Q: What does r2SCAN give for CInSc2V [P4/mmm]?
A: The stiffness coefficient c11 is 242 GPa, the stiffness coefficient c12 is 22.3 GPa, the stiffness coefficient c13 is 58.3 GPa, the stiffness coefficient c33 is 276 GPa, the stiffness coefficient c44 is 87.8 GPa and the stiffness coefficient c66 is 61.2 GPa.

Task: estimate the r2SCAN result for Fe4Mn [I4/m].
Answer: stiffness coefficient c16 41.4 GPa

Q: What does r2SCAN give for InO4RhZn [Imma]?
A: The stiffness coefficient c11 is 270 GPa, the stiffness coefficient c12 is 117 GPa, the stiffness coefficient c13 is 140 GPa, the stiffness coefficient c22 is 262 GPa, the stiffness coefficient c23 is 137 GPa and the stiffness coefficient c33 is 235 GPa.

Task: estimate the r2SCAN result for Pt4Si4Ti3 [Immm].
Answer: stiffness coefficient c44 66.4 GPa, stiffness coefficient c55 79.0 GPa and stiffness coefficient c66 88.1 GPa

Q: What does r2SCAN give for B2GaV5 [I4/mcm]?
A: The stiffness coefficient c11 is 459 GPa, the stiffness coefficient c12 is 103 GPa, the stiffness coefficient c13 is 121 GPa, the stiffness coefficient c33 is 346 GPa, the stiffness coefficient c44 is 162 GPa and the stiffness coefficient c66 is 155 GPa.

Task: estimate the r2SCAN+rVV10 result for Cs2CuS4V [Fddd].
Answer: stiffness coefficient c11 81.1 GPa, stiffness coefficient c12 19.4 GPa, stiffness coefficient c13 8.9 GPa, stiffness coefficient c22 30.9 GPa, stiffness coefficient c23 14.7 GPa and stiffness coefficient c33 29.7 GPa

Task: estimate the r2SCAN result for Ba2In3Pd2 [C2/m].
Answer: stiffness coefficient c46 1.4 GPa

Task: estimate the r2SCAN result for Al4FeRu5 [P4/mmm].
Answer: stiffness coefficient c11 346 GPa, stiffness coefficient c12 162 GPa, stiffness coefficient c13 164 GPa, stiffness coefficient c33 348 GPa, stiffness coefficient c44 143 GPa and stiffness coefficient c66 145 GPa

Task: estimate the r2SCAN result for Au3V [P4/nmm].
Answer: stiffness coefficient c11 139 GPa, stiffness coefficient c12 126 GPa, stiffness coefficient c13 121 GPa, stiffness coefficient c33 204 GPa, stiffness coefficient c44 52.2 GPa and stiffness coefficient c66 84.1 GPa

Task: estimate the r2SCAN result for AlNdPt [Pnma].
Answer: stiffness coefficient c44 55.2 GPa, stiffness coefficient c55 22.6 GPa and stiffness coefficient c66 31.6 GPa

Q: What does r2SCAN give for HfZrMnSi2 [C2/m]?
A: The stiffness coefficient c46 is -0.3 GPa.

Q: What does r2SCAN+U give for CoMg2Nb2O8 [C2/c]?
A: The stiffness coefficient c46 is -0.7 GPa.

Q: What does r2SCAN give for O2Sc3Se2 [C2/m]?
A: The stiffness coefficient c46 is -9.7 GPa.

Task: estimate the r2SCAN result for MnCoRhSi [F-43m].
Answer: stiffness coefficient c11 312 GPa, stiffness coefficient c12 178 GPa and stiffness coefficient c44 123 GPa

Task: estimate the r2SCAN result for LaMg3Rh [P21/m].
Answer: stiffness coefficient c46 7.6 GPa

Task: estimate the r2SCAN result for Sc3Si5 [P-62m].
Answer: stiffness coefficient c11 204 GPa, stiffness coefficient c12 49.4 GPa, stiffness coefficient c13 55.8 GPa, stiffness coefficient c33 185 GPa and stiffness coefficient c44 86.3 GPa

Q: What does r2SCAN+rVV10 give for Bi5SnSr8 [I-4]?
A: The stiffness coefficient c11 is 66.0 GPa, the stiffness coefficient c12 is 12.1 GPa, the stiffness coefficient c13 is 14.1 GPa, the stiffness coefficient c33 is 68.8 GPa, the stiffness coefficient c44 is 15.2 GPa and the stiffness coefficient c66 is 13.0 GPa.

Task: estimate the r2SCAN result for BGa8Ir4 [I41/acd].
Answer: stiffness coefficient c11 289 GPa, stiffness coefficient c12 146 GPa, stiffness coefficient c13 123 GPa, stiffness coefficient c33 281 GPa, stiffness coefficient c44 84.6 GPa and stiffness coefficient c66 101 GPa

Q: What does r2SCAN give for NaO6Rb7Zn2 [P-1]?
A: The stiffness coefficient c44 is 12.8 GPa, the stiffness coefficient c55 is 17.8 GPa, the stiffness coefficient c66 is 9.4 GPa, the stiffness coefficient c14 is 3.7 GPa, the stiffness coefficient c15 is 4.7 GPa and the stiffness coefficient c16 is 1.1 GPa.

Q: What does r2SCAN give for In2Ni9Y [P4/mbm]?
A: The stiffness coefficient c11 is 261 GPa, the stiffness coefficient c12 is 110 GPa, the stiffness coefficient c13 is 109 GPa, the stiffness coefficient c33 is 231 GPa, the stiffness coefficient c44 is 60.1 GPa and the stiffness coefficient c66 is 87.6 GPa.

Q: What does r2SCAN+rVV10 give for C14H14CdN2O5S2 [C2/c]?
A: The stiffness coefficient c44 is 5.7 GPa, the stiffness coefficient c55 is 7.9 GPa, the stiffness coefficient c66 is 4.2 GPa, the stiffness coefficient c15 is -13.9 GPa, the stiffness coefficient c25 is -2.1 GPa and the stiffness coefficient c35 is 2.0 GPa.

Task: estimate the r2SCAN result for F4H2Rb2Si [C2/m].
Answer: stiffness coefficient c46 -4.3 GPa

Task: estimate the r2SCAN result for MgNi2P [Pnma].
Answer: stiffness coefficient c11 219 GPa, stiffness coefficient c12 109 GPa, stiffness coefficient c13 112 GPa, stiffness coefficient c22 306 GPa, stiffness coefficient c23 96.3 GPa and stiffness coefficient c33 197 GPa

Q: What does r2SCAN give for Ca2Pt4Ga3Sn [P-4m2]?
A: The stiffness coefficient c11 is 133 GPa, the stiffness coefficient c12 is 92.8 GPa, the stiffness coefficient c13 is 110 GPa, the stiffness coefficient c33 is 171 GPa, the stiffness coefficient c44 is 40.6 GPa and the stiffness coefficient c66 is 35.8 GPa.

Task: estimate the r2SCAN+rVV10 result for AuBaSe3Y [Cmcm].
Answer: stiffness coefficient c11 107 GPa, stiffness coefficient c12 40.7 GPa, stiffness coefficient c13 23.7 GPa, stiffness coefficient c22 79.2 GPa, stiffness coefficient c23 32.9 GPa and stiffness coefficient c33 102 GPa

Task: estimate the r2SCAN result for CaC6 [R-3m].
Answer: stiffness coefficient c11 757 GPa, stiffness coefficient c12 84.6 GPa, stiffness coefficient c13 36.8 GPa, stiffness coefficient c33 144 GPa, stiffness coefficient c44 23.0 GPa and stiffness coefficient c14 0.9 GPa

Task: estimate the r2SCAN result for CaMg5S6 [C2/m].
Answer: stiffness coefficient c44 50.8 GPa, stiffness coefficient c55 52.5 GPa, stiffness coefficient c66 51.1 GPa, stiffness coefficient c15 0.3 GPa, stiffness coefficient c25 -1.2 GPa and stiffness coefficient c35 -0.6 GPa

Task: estimate the r2SCAN result for CuRh3Sc4 [P4/mmm].
Answer: stiffness coefficient c11 229 GPa, stiffness coefficient c12 82.4 GPa, stiffness coefficient c13 90.8 GPa, stiffness coefficient c33 204 GPa, stiffness coefficient c44 55.3 GPa and stiffness coefficient c66 51.3 GPa

Task: estimate the r2SCAN result for Sc4NbRu5 [P4/mmm].
Answer: stiffness coefficient c11 324 GPa, stiffness coefficient c12 99.0 GPa, stiffness coefficient c13 97.2 GPa, stiffness coefficient c33 292 GPa, stiffness coefficient c44 57.5 GPa and stiffness coefficient c66 60.2 GPa

Task: estimate the r2SCAN+rVV10 result for C26H22Bi2Br6S4 [P-1].
Answer: stiffness coefficient c11 30.4 GPa, stiffness coefficient c12 10.2 GPa, stiffness coefficient c13 9.2 GPa, stiffness coefficient c22 15.7 GPa, stiffness coefficient c23 8.9 GPa and stiffness coefficient c33 21.1 GPa

Task: estimate the r2SCAN result for Al2BaPd [Cmcm].
Answer: stiffness coefficient c11 127 GPa, stiffness coefficient c12 29.3 GPa, stiffness coefficient c13 41.5 GPa, stiffness coefficient c22 72.9 GPa, stiffness coefficient c23 33.2 GPa and stiffness coefficient c33 101 GPa

Q: What does r2SCAN+rVV10 give for InSb9Sr11 [Iba2]?
A: The stiffness coefficient c44 is 25.4 GPa, the stiffness coefficient c55 is 23.9 GPa and the stiffness coefficient c66 is 24.9 GPa.